{"compound": "a-InGaZnO4 model prepared by cooling at 270 K/ps", "system": "O atom (bonded to 1 In and 2 Ga at 1.88 to 2.17 Å), quenched structure 5, no defects", "method": "LAK on r²SCAN geometries", "remark": "such values missed their lab check; a learned potential made the glass", "¹⁷O C_Q [MHz]": 4.50}
{"compound": "Mo(110) (bare) versus SiOCH, represented by methylated amorphous SiO2 with 2.8 Si–CH3 and 1.4 OH per nm²", "system": "initial uptake of bis(ethylcyclopentadienyl)ruthenium after the inhibitor ethanol (100 Pa; a layer with a one-molecule gap in each cell wherever it stays), precursor supplied at 10 Pa", "method": "transition-state theory on r²SCAN+rVV10 (no better than guessing on published processes)", "remark": "this method missed its lab check on sticking probabilities; first steps on ideal surfaces, not a film's selectivity; one patch of a glass that a learned potential made; the limits are for a further step that takes 1 s or no time; the slab may have a lower form; this approach missed its lab check on selectivity; uptake on Mo(110) is rough; uptake on SiOCH is rough", "lower limit of log10 r_uptake(Mo(110)) − log10 r_uptake(SiOCH) at 150 °C": 10.4, "upper limit of log10(R_Mo(110)/R_SiOCH) for uptake at 150 °C": 14.3}
{"compound": "MoSi2", "space_group": "No. 139", "system": "ruthenium impurity atoms dissolved, chemical potentials bounded by the elemental phases or spontaneous vacancy formation, competing compounds not considered", "method": "optB86b-vdW on r²SCAN geometries", "remark": "not checked against measurements; may not be converged with the cell's size; this route is in doubt", "equilibrium activation energy for diffusion by the interstitial mechanism, relative to its most stable site (Mo-rich limit) [eV]": 6.68, "equilibrium activation energy for diffusion by the interstitial mechanism, relative to its most stable site (Si-rich limit) [eV]": 8.06}
{"compound": "perovskite SrTiO3 with 1 V_Ti + 2 V_O per 4 f.u.", "system": "lowest in energy of the arrangements tried, cell shape and volume relaxed, space group P1", "method": "r²SCAN+rVV10", "remark": "not checked against measurements", "mean Sr–X distance (X = bonded atom) [Å]": 2.665, "shortest Sr bond length [Å]": 2.405, "ECN of Sr": 8.2, "largest deviation of Sr from its ideal lattice site [Å]": 0.29, "mean Ti–X distance (X = bonded atom) [Å]": 1.893, "shortest Ti bond length [Å]": 1.726}
{"compound": "AlNb3", "space_group": "No. 223", "system": "vacancy-mediated Nb self-diffusion jump, d = 2.59 Å, Δ(x, y, z) = (0.5, 0, 0) in fractional coordinates", "method": "PBEsol + a wind-force scattering model", "remark": "the same calculation in r2SCAN missed its lab check; the lattice has imaginary phonons in one or more functionals; the calculated sign isn't robust; its sign is often wrong in transition metals", "wind effective valence times resistivity, K, with the current parallel to the atomic jump (negative sign for a wind force along the electron flow) [μΩ-cm]": -42}
{"compound": "bare C54-TiSi2(001)", "system": "reaction H2 → H* + H*, 1.57 nm² cell", "method": "r²SCAN+rVV10", "remark": "the slab has a lower form", "Bader charge of the reacting Ti atom at the transition state [e]": 1.35}
{"compound": "H2S/Ni(100), clean surface", "system": "molecularly adsorbed at 1.04 per nm²", "method": "RPBE", "remark": "at best metastable, as a reacted form is lower in r2SCAN+rVV10", "min. d(S–Ni), adsorbate S to surface Ni [Å]": 2.19}
{"compound": "Al3Ru2", "space_group": "No. 139", "system": "atomic site-swapping disorder, chemical long-range order 0.75 on a scale from 0 for random to 1 for ordered", "method": "LDA on PBEsol geometries", "remark": "run without spin, though such a defect may be magnetic", "DOS at E_F [states/(eV atom)]": 0.44, "per-atom energy increase over the pristine crystal [eV per atom]": 0.182}
{"compound": "gaseous SiH(CF3)⁺", "system": "doublet, cation of: hydrido(trifluoromethyl)silicon", "method": "ωB97X-D3(BJ)", "Hirshfeld charge q(Si) [e]": 0.82, "Hirshfeld charge q(H) [e]": 0.04, "Hirshfeld charge of the trifluoromethyl group [e]": 0.14, "unpaired spin population on silicon from Hirshfeld analysis": 0.72, "unpaired spin population on hydrogen from Hirshfeld analysis": 0.08, "CF3 Hirshfeld spin population": 0.20}
{"compound": "NiSi", "space_group": "No. 62", "system": "self-supporting film (orientation (010), thickness 1.17 nm), thickness: 7 atomic layers, adsorbate: F (ordered, top side only), coverage: 3.5 atoms/nm²", "method": "r2SCAN", "remark": "not checked against measurements", "E_ads per F atom (vs. ½ F2, negative = exothermic, ZPE excluded) [eV]": -4.46}
{"compound": "gas-phase silylation Ru(acac)2(CO)2 + SiH4 → Ru(SiH3)(acac)(CO)2 + Hacac", "system": "Hacac: acetylacetone (enol), acac: acetylacetonate", "method": "PW6B95-D3(BJ)//ωB97X-D3(BJ)", "remark": "not checked against measurements; part of the path wasn't followed, so the barrier may be higher", "ΔH‡(298 K) relative to separated reactants on the singlet surface [kJ mol⁻¹]": 93.2}
{"compound": "ferroelectric NbLiO3", "space_group": "No. 161", "system": "F_O center", "method": "r²SCAN with HSE06 band edges + a polaron self-interaction correction", "remark": "this method missed its lab check on levels", "ZPL (h⁺ capture at q = 0) [eV]": 4.33, "reorganization energy for hole capture by the q = 0 defect [eV]": 0.64, "mean phonon energy ħω for hole capture at q = 0 [meV]": 81, "lower limit of the Huang-Rhys parameter for hole capture at q = 0": 8.0, "classical energy barrier for hole capture by multiphonon emission at charge 0 [eV]": 5.29, "PL FWHM (300 K, hole capture, initial charge 0) [eV]": 0.56}
{"compound": "SiO2 on the polar faces of GaN", "system": "Ga atom (bonded to 4 N at 1.94 to 1.97 Å; 3.0 Å from the defect's centre; 5.9 Å into the GaN from the interface at the Ga face (0001) of GaN) at interstitial H (charge +1; 4.7 Å into the GaN from the interface at the Ga face (0001) of GaN) in a stack", "method": "r²SCAN ΔSCF on HSE06 geometries", "remark": "atoms' shifts narrowly missed their lab check; one small model of the interface", "E_B(Ga 2p, with defect) − E_B(Ga 2p, same atom without defect) [eV]": 0.37}
{"compound": "alpha-quartz SiO2", "space_group": "No. 154", "system": "(Ga_Si + C_Si) complex, charge 0, spin 1/2, about C1 symmetry, nucleus: O with 1 Si at 1.66 Å, with the most spin", "method": "PBEsol on HSE06 geometries", "isotropic ¹⁷O HFCC [MHz]": -20.8, "¹⁷O dipolar hyperfine coupling T (A∥ = a_iso + 2T) [MHz]": -121, "¹⁷O quadrupole coupling constant [MHz]": -14.0, "Voronoi spin population of the atom [electrons]": 0.835}
{"compound": "aqueous conversion of [Hf(NO3)(OH)(H2O)5]²⁺ (dodecahedral, singlet, ligand bound by 2 O) to [Hf(NO3)(OH)(H2O)6]²⁺ (tricapped trigonal prismatic, singlet, ligand bound by 2 O)", "system": "balanced by liquid water; ligand, in any protonation state: nitrate", "method": "LC-ωPBE-D3(BJ)/SMD//B3LYP-D4 with no outer waters", "remark": "not checked against measurements", "change in standard Gibbs free energy at 25 °C [kJ mol⁻¹]": 19.4}
{"compound": "a-InGaZnO (In:Ga:Zn = 2:3:1)", "system": "Zn atom (bonded to 5 O at 1.97 to 2.31 Å), quenched structure 1, no defects", "method": "LAK on r²SCAN geometries", "remark": "such values missed their lab check; a learned potential made the glass", "⁶⁷Zn quadrupolar coupling constant C_Q [MHz]": -17.9}
{"compound": "amorphous Si3N4 with 4.3 NH2 and 4.3 NH per 100 Å² of surface", "system": "reaction N-H* + TaCl5 → N-TaCl4* + HCl, 1.16 nm² supercell", "method": "ωB97M-V//r²SCAN+rVV10", "remark": "not checked against measurements; its edge-sharing tetrahedra may be unusually reactive; one patch of a glass that a learned potential made; the adsorbed by-product has given its proton to another atom; the slab has a lower form", "final-state energy with products adsorbed, relative to reactants at infinite separation [eV]": -1.44, "byproduct desorption energy, E_des [eV]": 0.48}
{"compound": "a-InGaZnO (In:Ga:Zn = 5:1:6)", "system": "O atom (bonded to 1 In, 1 Ga and 2 Zn; 3.50 Å from the defect) at an O vacancy (charge +2; the missing O was bonded to 1 In and 3 Zn; nearest metals Zn at 2.0 Å, In at 2.3 Å, Zn at 2.4 Å, Zn at 2.5 Å and In at 3.6 Å)", "method": "HSE06 on r²SCAN geometries", "remark": "such values missed their lab check; a learned potential made the glass", "¹⁷O C_Q [MHz]": -3.63}
{"compound": "Pd", "space_group": "No. 225", "system": "N_i migration", "method": "PBEsol on rescaled r²SCAN geometries", "remark": "the same calculation in r2SCAN missed its lab check on diffusivities; run without spin, though r2SCAN would give the crystal moments", "migration barrier for 3D diffusion without ZPE correction [eV]": 1.09, "ZPE-corrected 3D migration barrier (ZPE from r2SCAN) [eV]": 1.09}
{"compound": "amorphous Ga-Zn oxide (Ga:Zn = 2:1)", "system": "Zn atom (with a share of the trapped electrons; neighbours O at 1.94, 1.97 and 1.99 Å; nearest metal Ga at 2.49 Å; 2.74 Å from the defect) at interstitial H (charge -1; as a hydroxyl; nearest metals Ga at 2.5 Å, Ga at 2.5 Å, Zn at 2.6 Å, Zn at 2.7 Å and Ga at 3.1 Å)", "method": "r2SCAN", "remark": "a learned potential made the glass; metals trap two of the electrons, and in HSE06 such forms are almost never as stable as charge +1; includes a lasting rearrangement of the glass", "excess s-electron population in the atomic sphere over that of the same atom in the absence of the defect": 0.06}
{"compound": "AlMe3 adsorbed on Si0.5Ge0.5(100)-(2×1), with one Cl on each dimer atom", "system": "coverage 0.82 per nm², reacted: split into AlC2H6Cl (with Cl from the surface, on Cl) and CH3 (on Si), 1 Al-C bond opened", "method": "HSE06-D3//r²SCAN+rVV10", "remark": "not checked against measurements; one random arrangement of the alloy; counts from the monomer, though the vapour can be largely dimers; other products may be lower", "reactive adsorption energy E_ads vs. gas-phase adsorbate (more negative = stronger binding) [eV]": -1.67}
{"compound": "splitting of chemisorbed CH3CHCH2 into adsorbed CH3CHCH and a hydrogen adatom on Si-terminated Mo3Si(110)", "method": "rev-vdW-DF2", "remark": "not checked against measurements", "energy change of the surface reaction, each species adsorbed on its own [eV]": 0.08}
{"compound": "a 5-atom W cluster on Mo(110)", "system": "lowest form found, unreacted with the surface", "method": "RPBE", "remark": "the same calculation in r2SCAN+rVV10 missed its lab check", "E_b = [n E_adatom/slab − E_cluster/slab − (n − 1) E_slab]/n [eV]": 0.49, "detachment energy of one atom to an isolated adatom [eV]": 0.44, "E/atom above the bulk metal [eV]": 1.08, "average binding energy per atom of the supported cluster, free-atom reference (positive = bound) [eV]": 6.57, "ΔE of fission into supported clusters of size 3 and 2 [eV]": 0.99}
{"compound": "non-crystalline Ga-Zn oxide of metal composition Ga:Zn = 1:5", "system": "O atom (bonded to 1 Ga and 3 Zn at 1.85 to 2.05 Å), quenched structure 2, no defects", "method": "HSE06 on r²SCAN geometries", "remark": "such values missed their lab check; a learned potential made the glass", "¹⁷O C_Q [MHz]": -2.47}
{"compound": "H2 adsorbed on Si-terminated HfSi(210) (axes b < c < a)", "method": "rev-vdW-DF2", "remark": "this method missed its lab check", "adsorption energy E_ads (negative = bound) [eV]": -0.38}
{"compound": "HfN", "space_group": "Fm-3m", "system": "Mo migration by the vacancy mechanism, on Hf's site, paired with a vacancy of Hf", "method": "RPBE on r²SCAN geometries", "remark": "not checked against measurements; activation energies built on it missed their lab check", "3D migration barrier [eV]": 3.86, "highest saddle-point energy for solute jumps, relative to the most stable solute–vacancy pair [eV]": 3.86}
{"compound": "the reaction SiH2* → SiH* + H* on Co/Si-terminated CoSi(100)", "method": "rev-vdW-DF2", "remark": "not checked against measurements", "energy change of the surface reaction, each species adsorbed on its own [eV]": 0.24}
{"compound": "a-InGaZnO (In:Ga:Zn = 3:1:2)", "system": "Zn atom (neighbours O at 1.97, 1.99, 2.08 and 2.18 Å; H at 1.78 Å; nearest metal Zn at 2.82 Å; 1.78 Å from the defect) at interstitial H (charge -1; as H on metal; nearest metals Zn at 1.8 Å, In at 1.8 Å, Ga at 2.3 Å, Zn at 2.6 Å and In at 3.5 Å)", "method": "r2SCAN", "remark": "not checked against measurements; a learned potential made the glass; usually not the lowest form at this charge; without the cell's charged background, about 0.2 eV higher per unit of positive charge; with the core hole its sign may differ", "initial-state ΔBE(Zn 1s) vs. the Zn mean in the defect-free film [eV]": 0.41, "initial-state Zn 1s core-level shift (CLS) from the same atom's binding energy in the pristine structure [eV]": 0.18}
{"compound": "splitting of chemisorbed SiF2I into adsorbed SiF2 and an iodine adatom on Si-terminated TaSi2(10-12)", "method": "harmonic transition-state theory on r²SCAN+rVV10//rev-vdW-DF2", "remark": "the same calculation in rev-vdW-DF2 missed its lab check on barriers; the surface itself rearranges", "log10 of the reverse rate coefficient in s⁻¹ per surface site at 300 °C, for unit coverages of the reacting species": 8.5}
{"compound": "GaN(0001), with OH on three in four of the top Ga atoms and H2O on the rest", "system": "band of the Ga-O stretch of OH2 bonded to Ga (mixed with the torsion of OH bonded to Ga; 3 modes per cell), 1.0 nm² cell", "method": "r²SCAN+rVV10", "remark": "not checked against measurements; the slab has an unscreened polarization field", "infrared band strength per cell for out-of-plane polarisation [km/mol]": 14}
{"compound": "gas-phase reaction SiCl3(hmds) → SiCl3 + hmds", "system": "hmds: bis(trimethylsilyl)amido", "method": "a collision-limit estimate on ωB97M(2)//PBE0-D3(BJ)", "remark": "not checked against measurements", "log10 k_∞ (s⁻¹), upper bound, 200 °C": -31.6, "log10 k_∞ (s⁻¹), upper bound, 300 °C": -22.3, "log10 k_∞ (s⁻¹), upper bound, 400 °C": -15.9}
{"compound": "metathesis reaction WCl6 + Al(C2H5)3 → W(C2H5)Cl5 + Al(C2H5)2Cl in the gas phase", "method": "transition-state theory with Eckart tunneling on r²SCAN-D4//ωB97X-D3(BJ)", "remark": "not checked against measurements", "log10 of the bimolecular rate constant in cm³/(molecule·s) at 100 °C (high-pressure limit)": -25.3, "log10 of the bimolecular rate constant in cm³/(molecule·s) at 200 °C (high-pressure limit)": -23.3, "log10 of the bimolecular rate constant in cm³/(molecule·s) at 300 °C (high-pressure limit)": -21.9, "log10 of the bimolecular rate constant in cm³/(molecule·s) at 400 °C (high-pressure limit)": -20.9}